Calculated properties

compound & symmetry & case & theory & remark & result & experimental value \\
\hline
orthorhombic CS2 & Pbcn & - & rVV10 & doubtful & conduction-band effective mass 1.23 m_0 & - \\
monoclinic Cu2ZnSi2 & C2/m & (001) biaxial strain, ε = -1% & r2SCAN+D4 & - & near-Fermi-level density of states (DOS, window half-width ≈ 0.2 eV) 0.274 states/eV per atom & - \\
tetragonal Mn4FePtNi4 & P4/m & - & HISS & doubtful: it relaxed to a cell whose proportions differ from the given one's by over 8% & atomic volume 13.6 A^3/atom & - \\
monoclinic Mg4S2I3Br & Cm & - & r2SCAN+D3(BJ) & - & atomic volume 25.8 A^3/atom & - \\
triclinic Ba2Cu4Sn2SeS5Te2 & P1 & - & HSE06 hybrid DFT & - & calculated smallest direct gap 1.685 eV & - \\
chalcopyrite CdSnP2 & - & - & HSE06 hybrid DFT & - & calculated smallest direct gap 1.209 eV; harmonic average of the effective mass of holes over crystal directions 0.188 m_0 & band gap 1.16 eV (300 K, reflectance spectra) \\
rhombohedral SnZr2S3Se3 & R3 & - & r2SCAN+D3(BJ) & - & strong optical absorption onset E_onset at 10 μm⁻¹ 1.417 eV; reflectivity at 589 nm 31.81 %; RI at 589 nm 3.413; extinction coefficient k at 589 nm 0.740; RI at 193 nm 2.235; extinction coefficient k at 193 nm 2.202 & - \\
monoclinic In3GaP3As & Cm & - & HSE06 hybrid DFT & - & calculated smallest direct gap 1.133 eV; median energy of optical transitions 4.730 eV & - \\